compound  system  method  remark  result
the reaction MoO3* → MoO2* + O* on Mo(111)  -  harmonic transition-state theory on r²SCAN+rVV10//rev-vdW-DF2  the same calculation in rev-vdW-DF2 missed its lab check on barriers  log10 of the forward rate constant in s⁻¹ (200 °C) 5.2; log10 of the forward rate constant in s⁻¹ (300 °C) 6.6; log10 of the forward rate constant in s⁻¹ (400 °C) 7.5; log10 of the backward rate constant in s⁻¹ (300 °C, per site at unit coverages) 8.1; log10 of the reaction probability per collision from the gas (300 °C) 0.0
reaction RuCp2* → Ru(cyclo[CCHCHCHCH])(Cp)* + H* on Ru(0001) precovered with 7.5 NH per nm²  supercell area of 1.59 nm²  harmonic transition-state theory on RPBE//rev-vdW-DF2  may be too fast, as any rise to the separated fragments isn't counted; the reactant is unbound in this method, so this means little  log10 of the forward rate constant in s⁻¹ (200 °C) 1.3; log10 of the forward rate constant in s⁻¹ (300 °C) 3.3; log10 of the forward rate constant in s⁻¹ (400 °C) 4.7
c-[C(CH2CH3)(O)CHCHCHCH]* → CH3CH2C(O)CHCHCHCH* on Rh(111)  -  harmonic transition-state theory on optB88-vdW//rev-vdW-DF2  the same calculation in rev-vdW-DF2 missed its lab check on barriers  log10 of the forward rate constant in s⁻¹ (200 °C) 7.2; log10 of the forward rate constant in s⁻¹ (300 °C) 8.3; log10 of the forward rate constant in s⁻¹ (400 °C) 9.1; log10 of the backward rate constant in s⁻¹ (300 °C) 4.0
step in which adsorbed NH3 and adsorbed I react to give adsorbed NH2 and adsorbed HI on Ir(111)  -  harmonic transition-state theory on r²SCAN+rVV10//rev-vdW-DF2  the same calculation in rev-vdW-DF2 missed its lab check on barriers; no saddle, and the path may rise further  log10 of the forward rate constant in s⁻¹ (200 °C, per site at unit coverages) -15.7; log10 of the forward rate constant in s⁻¹ (300 °C, per site at unit coverages) -10.5; log10 of the forward rate constant in s⁻¹ (400 °C, per site at unit coverages) -6.8; log10 of the backward rate constant in s⁻¹ (300 °C, per site at unit coverages) 8.1